Simulation summary

reaction RhCp(CO)2* + O* → Rh(CO)2* + cyclo[CH(O)CHCHCHCH]* on Rh(100) | harmonic transition-state theory on r2SCAN+rVV10//rev-vdW-DF2 (remark: the same calculation in rev-vdW-DF2 missed its lab check on barriers; the path's real top is probably higher; only an estimate, as no saddle converged) | log10 of the backward rate constant in s⁻¹ (300 °C, per site at unit coverages) 3.9
Si3H8* → SiH3SiHSiH3* + H* step on Co/Si-terminated CoSi(100) carrying 2.6 preadsorbed acetylacetonate (acac) ligands per nm², 1.56 nm² cell, acac: acetylacetonate | harmonic transition-state theory on RPBE//rev-vdW-DF2 | log10 of the backward rate constant in s⁻¹ (300 °C, per site at unit coverages) 11.3 | log10 of the reaction probability per collision from the gas (300 °C, if the layer doesn't block it) -6.0
the reaction Ni(CH2CHCH2)(Cp)* → Ni(cyclo[CCHCHCHCH])(CH2CHCH2)* + H* on Al-terminated NiAl(100) | harmonic transition-state theory on RPBE//rev-vdW-DF2 (remark: an adsorbate's ring lies on the surface, and has nearly left its metal) | log10 of the backward rate constant in s⁻¹ (300 °C, per site at unit coverages) -1.9
decomposition of surface-bound CO2 to surface-bound CO and O on Al-terminated RuAl(100) bearing a CO precoverage of 11.2 per nm², 1.07 nm² cell | harmonic transition-state theory on r2SCAN+rVV10//rev-vdW-DF2 (remark: the same calculation in rev-vdW-DF2 missed its lab check on clean surfaces' barriers; the layer rearranges into a higher form than its reference, and a lower one may exist) | log10 of the backward rate constant in s⁻¹ (300 °C, per site at unit coverages) 10.0 | log10 of the reaction probability per collision from the gas (300 °C, if the layer doesn't block it) -7.6
splitting of Al(CH3)3F* into co-products Al(CH3)2F* and CH3* on the (321) face of molybdenum | harmonic transition-state theory on rev-vdW-DF2 (remark: this method missed its lab check on barriers) | log10 of the backward rate constant in s⁻¹ (300 °C, per site at unit coverages) 1.8
splitting of adsorbed SiCl2 into adsorbed SiCl and one chlorine adatom on Si-terminated Mo3Si(110) with silicon predeposited at an areal density of 14.8 atoms/nm², 1.35 nm² cell | harmonic transition-state theory on rev-vdW-DF2 (remark: this method missed its lab check on clean surfaces' barriers; the surface itself rearranges; the layer rearranges into a higher form than its reference, and a lower one may exist; the layer has a lower arrangement that the search missed) | log10 of the backward rate constant in s⁻¹ (300 °C, per site at unit coverages) 8.4
reaction SiH4* → SiH3* + H* on Si-terminated tetragonal MoSi2(112) precovered with 3.6 (Cp) per nm², 1.65 nm² cell | harmonic transition-state theory on optB88-vdW//rev-vdW-DF2 (remark: the same calculation in rev-vdW-DF2 missed its lab check on clean surfaces' barriers; the layer rearranges into a higher form than its reference, and a lower one may exist; the barrier may be too high, as the path starts above the reactants' lowest state; the search may have missed a lower arrangement of the layer) | log10 of the backward rate constant in s⁻¹ (300 °C, per site at unit coverages) 3.0
surface step SiHCl3* → SiHCl2* + Cl* on the Ni termination of δ-Ni2Si(100) (cell axes b < a < c) covered beforehand with 2.9 CH2CHCH2 per nm², 1.05 nm² cell | harmonic transition-state theory on optB88-vdW//rev-vdW-DF2 (remark: the same calculation in rev-vdW-DF2 missed its lab check on clean surfaces' barriers; the barrier may be too high, as the path starts above the reactants' lowest state; the layer rearranges into a higher form than its reference, and a lower one may exist) | log10 of the backward rate constant in s⁻¹ (300 °C, per site at unit coverages) 2.9 | log10 of the reaction probability per collision from the gas (300 °C, if the layer doesn't block it) -2.5
ZrF4* + H* → ZrF3* + HF* on Al-terminated D0₂₃-ZrAl3(110) | harmonic transition-state theory on RPBE//rev-vdW-DF2 | log10 of the backward rate constant in s⁻¹ (300 °C, per site at unit coverages) 7.9
reaction Si3H8* + Cl* → SiH3SiH2SiH2* + HCl* on Si-terminated PtSi(011) (axes b < a < c) precovered with 6.3 Cl per nm², 1.58 nm² cell | harmonic transition-state theory on RPBE//rev-vdW-DF2 | log10 of the backward rate constant in s⁻¹ (300 °C, per site at unit coverages) -6.9
dissociation of adsorbed Al(CH3)3 into adsorbed Al(CH3)2 and CH3 on the Al/Sc-terminated Al3Sc(111) surface bearing 4.3 N(CH3)2 per nm², 1.16 nm² cell | harmonic transition-state theory on RPBE//rev-vdW-DF2 (remark: the saddle has no imaginary mode on a rigid slab; the layer rearranges into a higher form than its reference, and a lower one may exist; the barrier may be too low, as DFT didn't follow the whole path) | log10 of the backward rate constant in s⁻¹ (300 °C, per site at unit coverages) -0.4 | log10 of the reaction probability per collision from the gas (300 °C, if the layer doesn't block it) -26.2
the reaction SiH3Cl* → SiH3* + Cl* on Ni/Si-terminated NiSi(111) precovered with 1.9 (EtCp) per nm², 1.54 nm² cell | harmonic transition-state theory on rev-vdW-DF2 (remark: this method missed its lab check on clean surfaces' barriers) | log10 of the backward rate constant in s⁻¹ (300 °C, per site at unit coverages) -0.2 | log10 of the reaction probability per collision from the gas (300 °C, if the layer doesn't block it) -0.9